First-principles data

HSE06 run on TlAsF6 [R-3], (11-20) face, 7.6 Å film finished: mean NN distance = 1.894 angstrom, slab thickness d between the centres of the outermost atoms = 6.435 angstrom, shortest interatomic distance = 1.726 angstrom